Simulation summary

Task: estimate the GGA-PBE result for tetragonal Hf1 Mo1 O8 Zr2 [P-4m2].
Answer: highest spin moment of any atom 1.673 Bohr magnetons

Q: What does rev-vdW-DF2 give for monoclinic Pt1 Re1 S4 [P2/m] (under 4 GPa)?
A: The volume is 16.9 Å³/atom.

Task: estimate the rSCAN result for monoclinic Li5 O5 Ta1 [C2/m] (+1.6% axial strain along [100] at fixed cross-section).
Answer: strain energy 1.153 meV/atom and stress along the uniaxial loading direction (positive for tension) 2.768 GPa

Task: estimate the GGA-PBE result for BaSrZr2O6 [P4/mmm].
Answer: volume 14.9 Å³/atom